- CaAl2P2 (P63/mmc): HSE calculated direct gap Eg^dir 2.47 eV
- TlCoF5 (C2/c): HSE calculated direct gap Eg^dir 1.74 eV
- Sr6SnO8 (Fm-3m): HSE calculated direct gap Eg^dir 4.07 eV, calculated SOC-corrected band gap 3.98 eV, calculated density 4.95 g/cm^3, ΔE vs. competing phases 16 meV per atom
- LiSrBS3 (Pnma): HSE calculated direct gap Eg^dir 3.46 eV, calculated SOC-corrected band gap 3.42 eV
- LiCl (lithium chloride) (P63mc): r2SCAN+rVV10 calculated direct gap Eg^dir 6.64 eV [observed: LiCl (rock salt, Fm-3m): band gap = 9.4 eV (mostly low-temperature values)]
- Ga3SiCN3 (P3m1), non-spin-polarized: HSE06+D3 calculated direct gap Eg^dir 2.99 eV, calculated density 5.59 g/cm^3
- GaSiO3 (I41/a), no spin: r²SCAN calculated direct gap Eg^dir 3.75 eV
- Ga4Al2O9 (P-3c1): HSE calculated direct gap Eg^dir 5.73 eV, calculated SOC-corrected band gap 5.58 eV, calculated density 5.72 g/cm^3, ΔE vs. competing phases 27 meV per atom
- Mg2GeSiP4 (I-4): HSE calculated direct gap Eg^dir 2.10 eV
- YSbSe3 (R3m): HSE calculated direct gap Eg^dir 1.38 eV, calculated SOC-corrected band gap 1.12 eV
- X1-lanthanum oxyorthosilicate: r2SCAN0 calculated direct gap Eg^dir 7.35 eV, calculated density 5.52 g/cm^3, ΔE vs. competing phases -39 meV per atom
- PbSi3O8 (P3221): HSE calculated direct gap Eg^dir 3.81 eV